First-principles data

At the ωB97X-D3(BJ) level, the product complex of the gas-phase ligand exchange Sn(N(CH3)2)4 + Zn(C2H5)2 → Sn(N(CH3)2)3(C2H5) + Zn(N(CH3)2)(C2H5) (spin multiplicity 1) shows an interatomic distance R(Sn-N) for the bond cleaved during the reaction of 2.38 angstrom, a MBO(Sn–N) for the bond broken during the reaction of 0.39, an interatomic distance R(Zn-C) for the bond cleaved during the reaction of 4.64 angstrom, a MBO(Zn–C) for the bond broken during the reaction of 0.00, a Sn–C distance (bond formed in the reaction) of 2.15 angstrom and a tin-carbon bond order from Mayer analysis for the bond that the reaction forms of 1.03. At the B3LYP-D4/C-PCM level, the second transition state in the aqueous cleavage of the Sn-N bond of Sn(OH)3-NHSn(OH)3 (a cluster model of the oxidised surface of a nitride of Sn) by HF with H3O⁺ (3 further explicit waters, etchant at 1 mol/L, its parts already together, a path on which the metal first binds the new group; at this point: Sn-N breaks and H transfer) shows an interatomic distance r(Sn-N) for the bond to the departing group of 3.187 angstrom and a magnitude of the imaginary wavenumber of 170 cm-1.